Calculated properties

crystal & case & theory & remark & log10(rate on TiSi$_{2}$(001) / rate on SiO$_{2}$) at 150 °C & log10(rate on TiSi$_{2}$(001) / rate on SiO$_{2}$) at 250 °C & log10(rate on TiSi$_{2}$(001) / rate on SiO$_{2}$) at 350 °C \\
\hline
bare C54-TiSi2(001) versus amorphous SiO2 with 4.1 OH per nm² & initial uptake of trichloro(cyclopentadienyl)hafnium with no inhibitor, precursor at 10 Pa & transition-state theory on optB88-vdW//r²SCAN+rVV10 (no better than guessing on published processes) & r2SCAN+rVV10 missed its lab check on sticking probabilities; first steps on ideal surfaces, not a film's selectivity; one patch of a glass that a learned potential made; the slab has a lower form; this approach missed its lab check on selectivity; uptake on SiO2 may be too low; uptake on TiSi2(001) may be too high & 0.2 & 1.0 & 1.8 \\